First-principles data

| Compound | System | Theory | Remark | Binding energy with an adjacent tungsten vacancy, positive when binding is favorable [eV] |
|---|---|---|---|---|
| Y on W's site in amorphous W2N | mean over sites | PBEsol on r2SCAN geometries | not checked against measurements; a learned potential made the glass; only 2 sites gave a value; sites were chosen for an easy hop of the host's atom | 0.75 |
| Zr on W's site in amorphous W64B20N16 | mean over sites | DFT (r2SCAN) | not checked against measurements; a learned potential made the glass; some hops differ from the host atom's; sites were chosen for an easy hop of the host's atom | 0.72 |